PBEsol ΔSCF on r2SCAN+rVV10 geometries predicts that a surface In atom (bonded to 5 O and F; 1.3 Å below the surface's top heavy atom; one of 3 alike) of fluorinated bixbyite In$_2$O$_3$(111) surface (3.4 bridging F/nm²) (remark: its lab check passed, but had no case like this) has a ΔBE(In 3d5/2) vs. the substrate peak of 0.27 eV.

r2SCAN ΔSCF on r2SCAN+rVV10 geometries gives an In atom (bonded to 3 C, and to 3 Mo of the surface) of intact adsorbed InMe3 on bare Mo(110) (coverage 0.89 per nm²) (remark: not checked against measurements; partly dissociated, with a bond stretched by over 18%; at best metastable, as a reacted form is lower) a core-level In 3d5/2 binding-energy shift (relative to In bonded to 3 C in gaseous InMe3, after adding the adsorbate-free surface's work function) of -2.35 eV, an initial-state part of the In 3d5/2 shift (relative to In bonded to 3 C in gaseous InMe3, after adding the adsorbate-free surface's work function) of 0.53 eV and a final-state (screening) part of the In 3d5/2 shift (relative to In bonded to 3 C in gaseous InMe3, after adding the adsorbate-free surface's work function) of -2.88 eV.

HSE06 ΔSCF on r2SCAN+rVV10 geometries gives a surface In atom (bonded to 4 O, and to Cl of the adsorbate; 1.2 Å below the adsorbate-free surface's top heavy atom) beside intact adsorbed MoO2Cl2 on bare amorphous InGaZnO$_4$ substrate (coverage 0.86 per nm²) (remark: its lab check passed, but had no case like this; one small patch, and a learned potential made the glass; partly dissociated, with a bond stretched by over 18%; at best metastable, as a reacted form is lower) a ΔBE(In 3d5/2) vs. the substrate peak of 0.43 eV.

RPBE ΔSCF on r2SCAN+rVV10 geometries predicts that an In atom (bonded to 3 Cl) of gaseous indium trichloride (InCl3) (isolated molecule) (remark: its lab check passed, but lacked some of these elements) has an In 3d5/2 binding energy shift relative to In bonded to 3 C in gas-phase trimethylindium of 2.66 eV.

r2SCAN ΔSCF on r2SCAN+rVV10 geometries gives an In atom (bonded to 3 C, and to O of the surface) of intact adsorbed InMe3 on pristine MgO (100) facet (coverage 0.71 per nm²) (remark: not checked against measurements) an In 3d5/2 binding energy shift relative to In bonded to 3 C in gas-phase trimethylindium of -2.02 eV, an initial-state part of the In 3d5/2 shift (relative to In bonded to 3 C in gaseous InMe3) of -0.89 eV and a final-state (screening) part of the In 3d5/2 shift (relative to In bonded to 3 C in gaseous InMe3) of -1.13 eV.

PBEsol ΔSCF on r2SCAN+rVV10 geometries gives an In atom (in CH3In; bonded to C, and to 3 Ir of the surface) of reacted InMe3 (split into CH3In (on Ir) and 2 × CH3 (on Ir)) on bare Ir(111) slab (coverage 0.98 per nm²) (remark: not checked against measurements; other products may be lower) a core-level In 3d5/2 binding-energy shift (relative to In bonded to 3 C in gaseous InMe3, after adding the adsorbate-free surface's work function) of -1.04 eV.

RPBE ΔSCF on r2SCAN+rVV10 geometries gives an In atom (bonded to 6 N) of gaseous tris(N,N'-diisopropylformamidinato)indium (In(iPr-fmd)3) (isolated molecule) (remark: its lab check passed, but lacked some of these elements) an In 3d5/2 binding energy shift relative to In bonded to 3 C in gas-phase trimethylindium of -1.32 eV.

HSE06 ΔSCF on r2SCAN+rVV10 geometries predicts that an In atom (in C2H6In; bonded to 2 C, and to 2 O of the surface) of the adsorbed product of the step O-H* + InMe3 → O-InMe2* + CH4 on hydroxylated α-Al$_2$O$_3$(0001) (15.3 bridging OH/nm²) (coverage 0.73 per nm²) (remark: not checked against measurements; the product may have lower forms) has an In 3d5/2 binding energy shift relative to In bonded to 3 C in gas-phase trimethylindium of -1.68 eV.

PBEsol ΔSCF on r2SCAN+rVV10 geometries gives an In atom (in C2H6In; bonded to 2 C, and to 2 O of the surface) of reacted InMe3 (split into C2H6In (on O) and CH3 (on Zn)) on hydroxylated wurtzite ZnO(0001), with 5.6 bridging OH per nm² (coverage 0.92 per nm²) (remark: not checked against measurements; the slab has an unscreened polarization field; other products may be lower) an In 3d5/2 binding energy shift relative to In bonded to 3 C in gas-phase trimethylindium of -2.98 eV.

HSE06 ΔSCF on r2SCAN+rVV10 geometries predicts that an In atom (bonded to 5 C) of gaseous (cyclopentadienyl)indium (InCp) (isolated molecule) (remark: its lab check passed, but lacked some of these elements) has an In 3d5/2 binding energy shift relative to In bonded to 3 C in gas-phase trimethylindium of 0.15 eV.

HSE06 ΔSCF on r2SCAN+rVV10 geometries gives an In atom (in CH3In; bonded to C, and to 2 Ge of the surface) of reacted InMe3 (split into CH3In (on Ge) and 2 × CH3 (on Si)) on H-terminated Si$_{0.5}$Ge$_{0.5}$(100)-(2×1) (one H per dimer atom) (coverage 0.82 per nm²) (remark: not checked against measurements; one random arrangement of the alloy; other products may be lower) an In 3d5/2 binding energy shift relative to In bonded to 3 C in gas-phase trimethylindium of -1.17 eV.